Calculations on GaAl3B2N6 [Cm, monoclinic] with rev-vdW-DF2 yield a unit-cell edge length a of 14.36 Å, a b-axis lattice constant of 2.783 Å, a length of lattice vector c of 7.877 Å, a density of 3.174 g cm⁻³, an average nearest-neighbor distance ⟨dNN⟩ of 1.649 Å and a ∠(a, c) of the conventional cell of 121.6 deg. Calculations on WMoS2Se2 [Cm] (+0.75% biaxial strain in the (100) plane) with PET-OMAD-S+D3(BJ) (machine-learned potential) yield an E_strain of 1.695 meV/atom and a mean in-plane stress (negative in compression) of 2.023 GPa. With PBE+D3(BJ), we obtain for a 2D sheet of BiSbTe3 (+1.5% biaxial strain in its plane) an IP of 5.21 eV. With PET-MAD-S 1.6 (machine-learned potential), we obtain for Zr2As3PS12 [Pm, monoclinic] an E_form of -0.66 eV per atom. With GGA-PBE, we obtain for L11 NiCu [R-3m] (remark: doubtful: it includes the strain energy of another functional's geometry) a ΔE relative to P4/mmm of -35.64 meV/atom. Calculations on Re2N3F3 [C2] with r2SCAN+rVV10 (remark: doubtful: it includes the strain energy of another functional's geometry) yield an E_form of -1.00 eV per atom. With r²SCAN, we obtain for InZn4VO7 [P6_3/mmc, hexagonal] a net magnetic moment μ of 0.15 μB/atom. With PBE+D3(BJ), we obtain for Hf2S3Se [P3m1] (at 4 GPa) a volumetric change of -7.880 %. Calculations on Sn3GeO8 [Pmmm, orthorhombic] with BLYP+D3 (remark: doubtful: it includes the strain energy of another functional's geometry) yield a relative energy vs. Immm ordering of 18.97 meV/atom. With GGA-PBE, we obtain for Fe2CoPd [P4/mmm] (remark: doubtful) an avg. Fermi velocity vF of 3.528 10⁵ m/s. Calculations on cubic antiperovskite Ca3NAs with r²SCAN yield a calculated direct band gap of 1.078 eV. With PET-OMat-S (machine-learned potential), we obtain for a 2D sheet of GeBi2Se2Te2 (remark: without LO-TO splitting) a highest-frequency Γ mode without LO–TO splitting of 164 1/cm. With EAM (force field), we obtain for CoPtCu6 [P-6m2, hexagonal] (+1.5% biaxial strain in the (0001) plane, other dimensions held) an E_strain of 5.360 meV/atom and a mean in-plane stress (negative in compression) of 4.603 GPa. With GW (G0W0@PBE), we obtain for InAlS3 [P63/mmc] a calculated direct band gap of 2.239 eV. Calculations on PbMgFeH6 [F-43m, cubic] (at 16 GPa) with GGA-PBEsol (remark: doubtful: the gap is so narrow that the bands may be crossed or inverted) yield a calculated direct band gap of 0.119 eV. With DFT-LDA, we obtain for Rb2OsBr6 [Fm-3m, cubic] an average DOS within approximately ±0.2 eV of the Fermi level of 0.583 states/eV per atom, a spin polarization near the Fermi level of -64.54 % and a maximum spin magnetic moment on a single atom of 1.342 Bohr magnetons. Calculations on InGa2AlO6 [Cm, monoclinic] (-1% uniaxial strain along [100]) with GGA-PBE yield a first-shell Al bond distance (max.) of 2.095 Å and a mean lateral strain ε_lat of 0.292 %. With GGA-PBE, we obtain for Mn2SeTe [P-4m2, tetragonal] (remark: not the ground state) a longitudinal sound speed in the polycrystalline material of 3.751 km s⁻¹, a polycrystalline transverse sound velocity of 1.716 km s⁻¹ and a θD from elastic constants of 186.7 K. With GGA-PBE, we obtain for YFe3NiC [P6/mmm, hexagonal] a net magnetic moment μ of 0.81 μB/atom. With r2SCAN+rVV10, we obtain for GeSi7C8 [R3m, rhombohedral] an average electron effective mass of 0.50 mₑ. Calculations on SiGe [R-3m, rhombohedral] with GFN1-xTB (tight binding) yield a V/N of 23.0 Å³ per atom. With GGA-PBE, we obtain for HfZrNbN3 [P3m1, trigonal] an average DOS within approximately ±0.2 eV of the Fermi level of 0.368 states/eV per atom. With GGA-PBE, we obtain for SrLi4CTe [R3m] (at 6 GPa) a V/N of 15.7 Å³ per atom. Calculations on CuAl3 [C2/m, monoclinic] with PET-OMAD-S (machine-learned potential) yield a bulk elastic modulus of 91 GPa. With PBE+D3(BJ), we obtain for Al2B4N5As [P3m1, trigonal] an E_form of -0.62 eV per atom. With PET-MAD-S 1.6 (machine-learned potential), we obtain for MgZn5O6 [P3m1, trigonal] (-3% uniaxial strain along [1-100]) a V/N of 11.7 Å³ per atom. With GGA-PBEsol, we obtain for CuAlTe2 [P3m1] a V/N of 27.1 Å³ per atom. With r2SCAN+rVV10, we obtain for BiVSe4 [P-6m2] an E_form of -0.32 eV per atom. With PET-OMAD-S (machine-learned potential), we obtain for LiLaSnP2 [Pmmm, orthorhombic] a lowest Γ-point phonon frequency excluding acoustic modes (imaginary reported as negative) of 25.53 1/cm. With MACE-MPA-0+D3(BJ) (machine-learned potential), we obtain for Mg4AlNbO8 [I-4, tetragonal] (remark: without LO-TO splitting) a highest-frequency Γ mode without LO–TO splitting of 794 1/cm. With GGA-PBEsol, we obtain for LaCoAgSi2 [I-4m2, tetragonal] a V/N of 17.4 Å³ per atom. With PBE+U, we obtain for Ni3Al2O6 [Pnnm, orthorhombic] a maximum spin magnetic moment on a single atom of 1.790 Bohr magnetons.